Within r2SCAN-D4/SMD//B3LYP-D4 with no outer waters, the aqueous conversion of [WO2(C4H3O6)(OH)(H2O)]²⁻ (distorted octahedral, singlet, ligand bound by 1 alcohol O and 1 carboxyl O, protonated at alcohol O) to [WO2(C4H3O6)(OH)]²⁻ (octahedral, singlet, ligand bound by 1 alcohol O and 2 carboxyl O, protonated at alcohol O) (balanced by liquid water; ligand, in any protonation state: L-tartrate) (remark: not checked against measurements) is found to have a ΔG°(25 °C) of -10.7 kJ mol⁻¹.

An ordered monolayer of the aminosilane C6H17NSi (O-H* + R-SiMe2(NMe2) → O-SiMe2R* + HNMe2, R = ethyl) on α-quartz SiO2(0001) with 9.7 geminal silanols per nm² (1.95 molecules per nm², 2 per cell) was studied in rev-vdW-DF2 (remark: not checked against measurements), where its monolayer formation energy per molecule from the uncoated substrate and the vapor (negative values favorable) equals -0.75 eV and its energy change per unit area on reaction of the gas with the uncoated surface (negative if energy is released) equals -1.5 eV/nm².

Within HSE06-D3//r2SCAN+rVV10, the β-Si₃N₄(0001) surface bearing 6.0 NH₂ and 6.0 NH per nm², with adsorbed OH (adsorbed as the whole molecule, 0.67 per square nanometre) (remark: not checked against measurements; the program warned about an electronic state; a self-trapped state could be lower; the gap nearly closes, so it's sensitive to the cell and method) is found to have a binding energy to the surface (negative if bound) of -0.14 eV.

Within binary-encounter-Bethe (BEB) theory on Hartree-Fock orbitals with an ωB97M-V threshold, gaseous Y(EtCp)3 (name: tris(ethylcyclopentadienyl)yttrium) (remark: not checked against measurements; Hartree-Fock's electronic state may differ from DFT's) is found to have a ⟨σ_ion v⟩ for Maxwellian electrons at kT_e = 2 eV of 2.6e-15 m³/s, a ⟨σ_ion v⟩ for Maxwellian electrons at kT_e = 3 eV of 1.5e-14 m³/s, a ⟨σ_ion v⟩ for Maxwellian electrons at kT_e = 5 eV of 8e-14 m³/s and a ⟨σ_ion v⟩ for Maxwellian electrons at kT_e = 10 eV of 3.7e-13 m³/s.

Within PBE0-D3(BJ)/SMD//B3LYP-D4, hydrolytic Si–N scission mediated by aqueous H₃PO₄ in a Si(NH₂)F₂-NHSiH₃ cluster representing silicon nitride (3 additional explicit water molecules, 1 M etchant, associative mechanism) (remark: this method missed its lab check) is found to have a ΔG(INT7) vs. separated reactants (adduct, 25 °C) of -53.7 kJ mol⁻¹, a Gibbs energy of the eighth transition state relative to the separated reactants (Si-N breaks, 25 °C) of -7.0 kJ/mol and a relative Gibbs energy of the post-reaction complex (25 °C, separated reactants as zero) of -61.5 kJ mol⁻¹.

Within transition-state theory on ωB97M-V//r2SCAN+rVV10, methylsilane adsorbed on amorphous HfO₂ surface with an OH density of 6.7 nm⁻² (surface cell area 1.19 nm²) (remark: not checked against measurements; one patch of a glass that a learned potential made) is found to have an Arrhenius activation energy of molecular desorption at 250 °C of 0.55 eV, a base-10 logarithm of the rate constant for desorption of the intact molecule in s⁻¹ at 150 °C of 9.0, a base-10 logarithm of the rate constant for desorption of the intact molecule in s⁻¹ at 250 °C of 10.3, a base-10 logarithm of the rate constant for desorption of the intact molecule in s⁻¹ at 350 °C of 11.1 and a base-10 logarithm of the rate constant for desorption of the intact molecule in s⁻¹ at 450 °C of 11.7.

the gas-phase addition pathway from MoO₂F₂ + SiH₄ to Mo(SiH₃O)(OH)F₂ was studied in ωB97X-D3(BJ), where its Hirshfeld partial charge on the Mo atom of the first reactant equals 1.10 e, its separation between the H and Si atoms of the second reactant's reacting bond equals 1.48 angstrom and its Mayer bond index for the H-Si bond that reacts in the second reactant equals 0.96.

the gas-phase insertion Si(CH3)4 + SiH2 → CH3SiH2Si(CH3)2CH3 was studied in PW6B95-D3(BJ)//ωB97X-D3(BJ) (remark: the same calculation in ωB97M-V missed its lab check on activation energies), where its Δ‡H at 298 K (singlet PES, referenced to separated reactants) equals 25.8 kJ mol⁻¹.

the reaction step from WCl₆* and SiH₃* to WCl₅* and SiH₃Cl* on the W(110) facet was studied in r2SCAN+rVV10//rev-vdW-DF2 (remark: the same calculation in rev-vdW-DF2 missed its lab check; close to its periodic image, so may depend on the cell's size; only an estimate, as no saddle converged; further bonds break past the saddle), where its energy barrier measured from the isolated adsorbed reactants equals 0.33 eV.

Within ωB97M-V//r2SCAN+rVV10, the ligand transfer F* + AlCl(CH3)2 → Cl* + AlF(CH3)2, which hands Cl to a top Al atom (originally bonded to 2 O and 2 F) on amorphous Al2O3 with 7.2 F per nm² (1.11 nm² cell) (remark: r2SCAN+rVV10 missed its lab check on barriers; a higher saddle may lie on the way; one patch of a glass that a learned potential made; the surface is metastable, as it has a lower form) is found to have an activation barrier relative to the adsorbed state of 0.78 eV, a transition-state energy vs. reactants at infinite separation of -1.18 eV, a reverse activation barrier relative to the adsorbed products of 0.06 eV and an overall barrier including desorption (largest rise from any state to a later one) of 1.94 eV.

MoCl5 adsorbed on a full inhibitor layer of aniline (bound by aniline + OH* → C6H6N* + H2O; 4.2 per nm²), less one molecule per cell, on Cu2O(100) with 5.6 bridging OH per nm² (a model of copper's native oxide) (1.43 nm² cell) was studied in transition-state theory on r2SCAN+rVV10 (remark: not checked against measurements; the adsorbed precursor is ionized, so this holds only at about one per cell; with estimated vibrations), where its Arrhenius activation energy of molecular desorption at 400 °C equals 1.86 eV, its log10(ν_des / s⁻¹) for desorption of the intact molecule at 400 °C equals 16.2, its base-10 logarithm of the rate constant for desorption of the intact molecule in s⁻¹ at 250 °C equals -1.7, its base-10 logarithm of the rate constant for desorption of the intact molecule in s⁻¹ at 400 °C equals 2.3 and its base-10 logarithm of the rate constant for desorption of the intact molecule in s⁻¹ at 550 °C equals 4.9.

La/P co-substituted anatase TiO₂ with 1 La and 1 P on the Ti sublattice per 8 f.u. (most stable configuration found, cell and ions fully relaxed, P1 symmetry, ideal anatase axes (a ≤ b), single-domain response at fixed strain, T = 0 K) was studied in DFT-LDA (remark: the same calculation in r2SCAN+rVV10 missed its lab check; the anatase cell is probably only metastable; the anatase cell is partly reconstructed), where its average static dielectric constant equals 25.6, its static dielectric constant along a equals 31.2, its b-axis static k value equals 26.0 and its static permittivity εc equals 19.7.